Calculated properties

crystal & case & functional & remark & result \\
\hline
reaction Cu(hfac)(cod)* + O* → Cu(hfac)* + cyclo[CH(O)CH2CH2CHCHCH2CH2CH]* on Cu(111) & cod: 1,5-cyclooctadiene, hfac: hexafluoroacetylacetonate & harmonic transition-state theory on r2SCAN+rVV10//rev-vdW-DF2 & the same calculation in rev-vdW-DF2 missed its lab check on barriers; the saddle is only one stage's, and another may be higher; the barrier may be far too high, as the path may not begin at the reactant's lowest pose; DFT didn't follow the whole path & log10 of the forward rate constant in s⁻¹ at 200 °C, per site at unit coverages 3.5; log10 of the forward rate constant in s⁻¹ at 300 °C, per site at unit coverages 5.0; log10 of the forward rate constant in s⁻¹ at 400 °C, per site at unit coverages 6.0; log10 of the reverse rate constant in s⁻¹ at 300 °C, per site at unit coverages 6.8 \\
reaction SiH3CH3* → CH3* + SiH3* on Si-terminated tetragonal MoSi2(112) precovered with 3.6 (Cp) per nm² & cell cross-section 1.65 nm^2 & harmonic transition-state theory on rev-vdW-DF2 & this method missed its lab check on clean surfaces' barriers; the barrier may be too high, as the path starts above the reactants' lowest state; the layer rearranges into a higher form than its reference, and a lower one may exist; the search may have missed a lower arrangement of the layer & 200 °C forward rate constant, log10(k/s⁻¹) -15.2; 300 °C forward rate constant, log10(k/s⁻¹) -10.7; 400 °C forward rate constant, log10(k/s⁻¹) -7.4; log10(reaction probability per collision from the gas) at 300 °C, site blocking by the layer ignored -23.5 \\
dissociation of adsorbed NH into adsorbed H and N on NH-covered Ru(10-15) (precoverage 8.9 nm⁻²) & cell cross-section 1.35 nm^2 & harmonic transition-state theory on optB88-vdW//rev-vdW-DF2 & the same calculation in rev-vdW-DF2 missed its lab check on clean surfaces' barriers; the layer rearranges into a higher form than its reference, and a lower one may exist & 200 °C forward rate constant, log10(k/s⁻¹) 4.6; 300 °C forward rate constant, log10(k/s⁻¹) 6.2; 400 °C forward rate constant, log10(k/s⁻¹) 7.3; log10 of the reverse rate constant in s⁻¹ at 300 °C, per site at unit coverages 5.5 \\
the reaction CH3OH* → CH3* + OH* on Si/Ti-terminated C54-TiSi2(131) (axes a < b < c) & - & harmonic transition-state theory on r2SCAN+rVV10//rev-vdW-DF2 & the same calculation in rev-vdW-DF2 missed its lab check on barriers & 200 °C forward rate constant, log10(k/s⁻¹) 1.7; 300 °C forward rate constant, log10(k/s⁻¹) 3.9; 400 °C forward rate constant, log10(k/s⁻¹) 5.5; log10 of the reverse rate constant in s⁻¹ at 300 °C, per site at unit coverages -8.7; log10 of the reaction probability per gas-surface collision at 300 °C -0.3 \\
the reaction Hf(NH2)Cp2Cl2* → HfCp2Cl2* + NH2* on Hf/N-terminated HfN(100) & - & harmonic transition-state theory on r2SCAN+rVV10//rev-vdW-DF2 & the same calculation in rev-vdW-DF2 missed its lab check on barriers; an adsorbate's ring lies on the surface, and has nearly left its metal & 200 °C forward rate constant, log10(k/s⁻¹) -5.1; 300 °C forward rate constant, log10(k/s⁻¹) -1.9; 400 °C forward rate constant, log10(k/s⁻¹) 0.4 \\
splitting of cyclo[CH(O)CH2CH2CHCHCH2CH2CH] into cycloocta-1,5-diene and atomic oxygen on platinum (111) (all species adsorbed) & cod: 1,5-cyclooctadiene & harmonic transition-state theory on RPBE//rev-vdW-DF2 & - & 200 °C forward rate constant, log10(k/s⁻¹) 1.9; 300 °C forward rate constant, log10(k/s⁻¹) 4.0; 400 °C forward rate constant, log10(k/s⁻¹) 5.4; log10 of the reverse rate constant in s⁻¹ at 300 °C, per site at unit coverages 1.7 \\
the reaction CHCO* → CH* + CO* on Rh(100) & - & harmonic transition-state theory on RPBE//rev-vdW-DF2 & - & 200 °C forward rate constant, log10(k/s⁻¹) 10.0; 300 °C forward rate constant, log10(k/s⁻¹) 10.5; 400 °C forward rate constant, log10(k/s⁻¹) 10.8; log10 of the reverse rate constant in s⁻¹ at 300 °C, per site at unit coverages -0.9 \\
the reaction IrCp(CO)2* + O* → IrCp(CO)* + CO2* on Ir(211) precovered with 7.7 O per nm² & 1.82 nm² cell & harmonic transition-state theory on RPBE//rev-vdW-DF2 & an adsorbed state may be short-lived; the barrier may be too low, as DFT didn't follow the whole path; DFT didn't follow the whole path; may be too fast, as any rise to the separated fragments isn't counted & log10 of the forward rate constant in s⁻¹ at 200 °C, per site at unit coverages -9.1; log10 of the forward rate constant in s⁻¹ at 300 °C, per site at unit coverages -5.3; log10 of the forward rate constant in s⁻¹ at 400 °C, per site at unit coverages -2.6 \\
CH3CH2I* dissociation to CH2CH2I* + H* at the (0001) surface of cobalt & - & harmonic transition-state theory on RPBE//rev-vdW-DF2 & the path may rise further; only an estimate, as no saddle converged; a reactant or product has no intact minimum; further bonds break past the saddle & 200 °C forward rate constant, log10(k/s⁻¹) 8.0; 300 °C forward rate constant, log10(k/s⁻¹) 8.8; 400 °C forward rate constant, log10(k/s⁻¹) 9.3; log10 of the reaction probability per gas-surface collision at 300 °C -6.5 \\
surface step Al(C2H5)3F* + RuF4* → Al(C2H5)2F* + Ru(C2H5)F4* on the Al/Ru-terminated (110) face of RuAl & - & harmonic transition-state theory on optB88-vdW//rev-vdW-DF2 & the same calculation in rev-vdW-DF2 missed its lab check on barriers; a bond is so stretched that an adsorbate may be little more than its pieces; the barrier may be far too high, as the path may not begin at the reactant's lowest pose; the path's real top is probably higher; only an estimate, as no saddle converged; further bonds break past the saddle & log10 of the forward rate constant in s⁻¹ at 200 °C, per site at unit coverages -5.9; log10 of the forward rate constant in s⁻¹ at 300 °C, per site at unit coverages -2.5; log10 of the forward rate constant in s⁻¹ at 400 °C, per site at unit coverages 0.0 \\
SiH4* dissociating into SiH3* and H* on Ni/Si-terminated NiSi (111) precovered with 1.9 1-dimethylamino-2-propoxide per square nanometre & 1.54 nm² cell, dmap: 1-dimethylamino-2-propoxide & harmonic transition-state theory on r2SCAN+rVV10//rev-vdW-DF2 & the same calculation in rev-vdW-DF2 missed its lab check on clean surfaces' barriers; an adsorbed state may be short-lived; the layer has a lower arrangement that the search missed & 200 °C forward rate constant, log10(k/s⁻¹) 7.8; 300 °C forward rate constant, log10(k/s⁻¹) 8.6; 400 °C forward rate constant, log10(k/s⁻¹) 9.2 \\
the reaction NH3* → NH2* + H* on Al/Cu-terminated η2-CuAl(001) (axes b < c < a) & - & harmonic transition-state theory on r2SCAN+rVV10//rev-vdW-DF2 & the same calculation in rev-vdW-DF2 missed its lab check on barriers & 200 °C forward rate constant, log10(k/s⁻¹) 1.9; 300 °C forward rate constant, log10(k/s⁻¹) 3.7; 400 °C forward rate constant, log10(k/s⁻¹) 5.1; log10 of the reverse rate constant in s⁻¹ at 300 °C, per site at unit coverages 1.5; log10 of the reaction probability per gas-surface collision at 300 °C -1.6 \\